{"compound": "In₃Al₂GaP₃Sb₃", "space_group": "No. 25", "method": "DFT (r2SCAN)", "longitudinal sound velocity v_l (polycrystalline) [km/s]": 4.721, "v_t (polycrystal) [km/s]": 2.668, "θ_D^el [K]": 294.1}
{"compound": "Ni₂Cu₅MnCa₄As₈", "space_group": "No. 121", "method": "PET-OMat-S (machine-learned potential)", "mean atomic volume [Å3/atom]": 17.7}
{"compound": "BiPt₂₈Si₄₁", "space_group": "No. 174", "method": "r2SCAN-L", "D(E) averaged from about 0.4 eV below to about 0.4 eV above E_F [states/eV per atom]": 0.300}
{"compound": "MgSbSe₂I", "space_group": "No. 12", "system": "(1 0 0)-oriented surface, film thickness 6.6 Å", "method": "DFT (LDA)", "conduction band minimum below the vacuum level [eV]": 4.73}
{"compound": "CuRhTi₆", "space_group": "No. 139", "system": "(1 0 0)-oriented surface, film thickness 6.4 Å", "method": "PET-MAD-S 1.6 (machine-learned potential)", "surface energy σ [J m⁻²]": 2.09}
{"compound": "AlPd₂Y", "space_group": "No. 194", "system": "silicon substituting for aluminum, 1 of 8 replaced", "method": "SOGGA", "energy of substitution [eV]": -0.12}
{"compound": "BiAu₂Ba₅", "space_group": "No. 69", "system": "lanthanum substituting for barium (14-fold site), 1 of 20 replaced", "method": "DFT-PBEsol", "energy of substitution [eV]": 0.48}
{"compound": "TiHf₂Mg₂", "space_group": "No. 139", "system": "(1 1 0)-oriented surface, film thickness 6.4 Å", "method": "DFT (r2SCAN)", "WF [eV]": 3.72}